Calculated properties

Compound	Space group	Case	Method	Spin polarisation near the Fermi level [%]	Largest spin moment on one atom [μB]
Au2CrO2	P-3m1	on the lattice of Ag2CrO2	r²SCAN	84.94	2.427